When ordered Mg0.25Hg0.125Zn0.625Se (No. 156) (+3% uniaxial strain parallel to [11-20]) is calculated with HSE06 hybrid DFT, the calculated lowest direct bandgap is 1.437 eV, the energy relative to the unstrained structure is 4.225 meV/atom and the tension-positive uniaxial stress is 1.807 GPa.